DFT results

With PBEsol+D3(BJ), we obtain for Cs3RbAu2P2 [Pm] a directionally averaged hole effective mass (harmonic mean) of 0.987 m_0. With r2SCAN, we obtain for Sc2NbVO7 [Cm] an atomic volume of 13.5 Å^3/atom. With PBEsol, we obtain for Li4AgCl5 [R-3m] an electron effective mass of 0.65 m_0. With r2SCAN, we obtain for Ta3Fe [P4/mmm] a magnetization M of 0.15 μB/atom. Calculations on InAl2NAs2 [Imm2] with LAK (remark: doubtful: it includes the strain energy of another functional's geometry) yield a ΔE_f of -0.57 eV atom⁻¹. With r2SCAN-L, we obtain for HfGe [Cmcm] (remark: doubtful) an average v_F of 4.242 10⁵ m/s. Calculations on BN (boron nitride) [F-43m] (+2.4% uniaxial strain along [001]) with non-SCC DFTB (tight binding) yield a strain-induced change in total energy of 6.925 meV atom⁻¹ and a uniaxial normal stress (compression negative) of 14.44 GPa. Calculations on GeS2 (germanium(IV) sulfide) [P3_121] (-0.75% biaxial strain in the (0001) plane) with r2SCAN (remark: without LO-TO splitting) yield a top zone-centre optical mode of 410 cm-1. With r2SCAN, we obtain for CsLiGeF6 [P312] (-1.5% biaxial strain in the (0001) plane) a calculated energy band gap of 7.19 eV. Calculations on Y4Se3SCl4 [Fmm2] with rVV10 yield an atomic volume of 28.3 Å^3/atom. Calculations on In2Al3As2Sb3 [Imm2] (on the lattice of In2Ga3As2Sb3) with PBEsol (remark: without LO-TO splitting) yield a top zone-centre optical mode of 338 cm-1. With PBEsol, we obtain for Ca2MgSe3 [P-3m1] an electron effective mass of 0.40 m_0.